Simulation summary

PBEsol ΔSCF on r²SCAN+rVV10 geometries gives a surface Co atom (bonded to H and 9 Co, and to Ge of the adsorbate; 0.1 Å above the adsorbate-free surface's top heavy atom; one of 2 alike) beside the adsorbed product of the step GeH4 → GeH3* + H* on clean Co(0001) (at a coverage of 1.19/nm²) (remark: its lab check passed, but had no case like this; the product may have lower forms; about the mean of a spin-split line) a Co 2p3/2 binding energy shift relative to the substrate peak of -0.03 eV. PBEsol ΔSCF on r²SCAN+rVV10 geometries predicts that a Co atom (bonded to 5 C and Co) of intact adsorbed dicobalt hexacarbonyl tert-butylacetylene on clean NiSi(010) (Pnma setting, b the shortest axis) (at a coverage of 0.44/nm²) (remark: not checked against measurements; the thin slab distorts; the surface is metastable, as it has a lower form; partly dissociated, with a bond stretched by over 18%; a bond of the surface opens; less sure for a transition metal in a compound) has a core-level Co 2p3/2 binding-energy shift (relative to Co bonded to 5 C and Co in gaseous CCTBA, after adding the adsorbate-free surface's work function) of -2.73 eV.